HfIr5Al4 (P4/mmm), +1.5% uniaxial strain along [001] by PET-OMat-S (machine-learned potential) → volume 14.5 Å³ per atom
NbRu3 (I4/mmm), -2.4% uniaxial strain along [001] by PBEsol → volume 14.2 Å³ per atom
ZrPtSnSe6 (P3m1) by r2SCAN+rVV10 → volume 24.5 Å³ per atom
MgPb3S3Se (Pmmm) by r2SCAN → volume 25.4 Å³ per atom